Simulation summary

Compound & Symmetry & Functional & Remark & B/G ratio & Longitudinal wave speed c$_{L}$ [km s⁻¹] & Sound velocity v$_{T}$ (shear mode) [km s⁻¹] & Mean sound speed [km s⁻¹] & Characteristic Debye temperature Θ [K] & κ$_{min}$ [W/(m·K)] \\
\hline
Ir$_{2}$CrTa & P4/mmm, tetragonal & r2SCAN & metallic, and in good metals electrons carry most of the heat & 1.88 & 5.19 & 2.90 & 3.22 & 391 & 1.0 \\
Ni$_{2}$ZrLaP$_{2}$ & P$\bar{3}$m1, trigonal & r2SCAN & metallic, and in good metals electrons carry most of the heat & 1.95 & 6.02 & 3.32 & 3.70 & 429 & 1.1 \\
CrAlGa$_{2}$O$_{6}$ & R3, rhombohedral & r²SCAN+U & - & 1.97 & 8.50 & 4.68 & 5.21 & 736 & 2.2 \\
VFeCoNi & Pmmm & r2SCAN & metallic, and in good metals electrons carry most of the heat & 1.65 & 6.35 & 3.67 & 4.08 & 541 & 1.5 \\
Al$_{2}$BaAs$_{2}$O$_{7}$ & R32, rhombohedral & r2SCAN & - & 2.71 & 5.20 & 2.58 & 2.90 & 340 & 0.89 \\
CuY$_{3}$SiS$_{7}$ & P6$_{3}$, hexagonal & r2SCAN & - & 1.94 & 5.56 & 3.07 & 3.42 & 375 & 0.88 \\
Fe$_{4}$P$_{3}$O$_{12}$ & Cc, monoclinic & r²SCAN+U & - & 2.71 & 6.98 & 3.47 & 3.90 & 509 & 1.5 \\
Bi$_{2}$SrS$_{4}$ & Pnma, orthorhombic & r²SCAN+rVV10 & - & 2.17 & 3.63 & 1.94 & 2.17 & 219 & 0.48 \\
CrAuSe$_{2}$ & R$\bar{3}$m, rhombohedral & r2SCAN & - & 2.95 & 3.69 & 1.78 & 2.00 & 211 & 0.51 \\
RuMgAgF$_{6}$ & P$\bar{3}$1c, trigonal & r2SCAN & - & 3.35 & 4.15 & 1.92 & 2.16 & 267 & 0.76 \\
La2Pd6Sb & C2/m & r2SCAN & metallic, and in good metals electrons carry most of the heat & 4.10 & 4.01 & 1.72 & 1.94 & 213 & 0.56 \\
C$_{12}$H$_{14}$N$_{2}$O$_{6}$P$_{2}$Zn & P$\bar{1}$, triclinic & r²SCAN+rVV10 & - & 1.87 & 4.52 & 2.52 & 2.81 & 397 & 1.2 \\
CoLaSi & P4/nmm, tetragonal & r²SCAN+rVV10 & metallic, and in good metals electrons carry most of the heat & 1.61 & 4.07 & 2.37 & 2.63 & 290 & 0.67 \\
FeCa$_{2}$TeO$_{6}$ & P$\bar{1}$, triclinic & r²SCAN+U & - & 2.66 & 6.46 & 3.23 & 3.63 & 470 & 1.4 \\
Hf2ZrZn6 & P6/mmm & r2SCAN & metallic, and in good metals electrons carry most of the heat & 1.55 & 4.90 & 2.88 & 3.20 & 372 & 0.91 \\
Pt$_{6}$La$_{2}$Ge & C2/m, monoclinic & r2SCAN & metallic, and in good metals electrons carry most of the heat & 3.27 & 3.89 & 1.81 & 2.04 & 227 & 0.59 \\